First-principles data

| crystal | system | theory | remark | result |
|---|---|---|---|---|
| gaseous (SiCl3)2O | name: hexachlorodisiloxane | CCSD(T)//ωB97X-D3(BJ) | - | first vertical ionization energy 12.01 eV; adiabatic ionization energy 11.04 eV; adiabatic electron affinity 0.67 eV |
| gaseous BF3(py) | name: trifluoro(pyridine)boron | CCSD(T)//ωB97X-D3(BJ) | not checked against measurements | first vertical ionization energy 11.04 eV; adiabatic ionization energy (AIE) with the cation as a loose complex of fragments 10.04 eV; vertical electron affinity EA_v 0.46 eV; adiabatic electron affinity 0.91 eV; anion vertical detachment energy 1.15 eV |
| gaseous SbMe2(OiPr) | name: isopropoxodimethylantimony | r²SCAN-D4//ωB97X-D3(BJ) | not checked against measurements | first vertical ionization energy 8.26 eV; adiabatic ionization energy 7.82 eV |
| gaseous GeCl2(OiPr) | name: dichloro(isopropoxo)germanium | CCSD(T)//ωB97X-D3(BJ) | not checked against measurements | first vertical ionization energy 8.89 eV; vertical electron affinity EA_v 2.48 eV; adiabatic electron affinity 3.56 eV; anion vertical detachment energy 4.44 eV |
| gaseous Rh(iPr-amd)(C2H4) | name: (N,N'-diisopropylacetamidinato)(ethylene)rhodium | ωB97M-V//ωB97X-D3(BJ) | not checked against measurements | first vertical ionization energy 6.66 eV; adiabatic ionization energy 6.37 eV; vertical electron affinity EA_v 0.02 eV; adiabatic electron affinity 0.91 eV; anion vertical detachment energy 1.66 eV |
| gaseous Mg(NCO)2 | name: bis(isocyanato)magnesium | B2GP-PLYP-D3(BJ)//ωB97X-D3(BJ) | not checked against measurements; this method's vertical and adiabatic electronic energies are in an impossible order, so at least one is poor | first vertical ionization energy 10.59 eV; adiabatic ionization energy 10.70 eV |
| gaseous Pd(NH2)(acac) | name: (acetylacetonato)(amido)palladium | PBE0-D3(BJ)//ωB97X-D3(BJ) | not checked against measurements | first vertical ionization energy 8.05 eV; adiabatic ionization energy 7.32 eV; vertical electron affinity EA_v 0.90 eV; adiabatic electron affinity 1.46 eV; anion vertical detachment energy 2.08 eV |
| gaseous ZrF4(OH2) | name: aquatetrafluorozirconium | CCSD(T)//ωB97X-D3(BJ) | not checked against measurements | first vertical ionization energy 14.20 eV; vertical electron affinity EA_v 0.14 eV; adiabatic electron affinity (anion is a weakly bound complex of fragments) 0.31 eV; anion VDE (anion is a weakly bound complex of fragments) 2.35 eV |
| gaseous Ti(tBu)(OMe)3 | name: (tert-butyl)trimethoxotitanium | r²SCAN-D4//ωB97X-D3(BJ) | not checked against measurements | first vertical ionization energy 7.49 eV; adiabatic ionization energy 6.74 eV; adiabatic electron affinity 0.01 eV; anion vertical detachment energy 0.68 eV |
| gaseous SnCl3(SMe) | name: trichloro(methanethiolato)tin | CCSD(T)//ωB97X-D3(BJ) | not checked against measurements | first vertical ionization energy 9.92 eV; adiabatic ionization energy 9.43 eV; vertical electron affinity EA_v 0.85 eV; adiabatic electron affinity 2.04 eV; anion vertical detachment energy 3.37 eV |
| gaseous Co(SiCl3)(CO) | name: carbonyl(trichlorosilyl)cobalt | CCSD(T)//ωB97X-D3(BJ) | not checked against measurements | first vertical ionization energy 9.22 eV; vertical electron affinity EA_v 1.93 eV |
| gaseous WCl5(OSiMe3) | name: pentachloro(trimethylsiloxo)tungsten | PBE0-D3(BJ)//ωB97X-D3(BJ) | not checked against measurements | first vertical ionization energy 10.10 eV; vertical electron affinity EA_v 3.38 eV; adiabatic electron affinity 3.64 eV; anion vertical detachment energy 3.86 eV |
| gaseous Mo(CO)5(NMe3) | name: pentacarbonyl(trimethylamine)molybdenum | r²SCAN-D4//ωB97X-D3(BJ) | not checked against measurements | first vertical ionization energy 7.79 eV; adiabatic ionization energy 7.61 eV; vertical electron affinity EA_v 0.49 eV; adiabatic electron affinity (anion is a weakly bound complex of fragments) 1.00 eV; anion VDE (anion is a weakly bound complex of fragments) 2.13 eV |
| gaseous Zr(iPr)Cl3 | name: trichloro(isopropyl)zirconium | CCSD(T)//ωB97X-D3(BJ) | not checked against measurements | first vertical ionization energy 9.34 eV; adiabatic ionization energy 8.58 eV; vertical electron affinity EA_v 0.55 eV; adiabatic electron affinity 1.15 eV; anion vertical detachment energy 1.71 eV |
| gaseous Zr(vinyl)(NMe2)3 | name: tris(dimethylamido)(vinyl)zirconium | ωB97M-V//ωB97X-D3(BJ) | not checked against measurements | first vertical ionization energy 7.89 eV; adiabatic IP (cation undergoes rearrangement) 6.96 eV |
| gaseous GaMe2(tBu) | name: (tert-butyl)dimethylgallium | CCSD(T)//ωB97X-D3(BJ) | - | first vertical ionization energy 8.55 eV |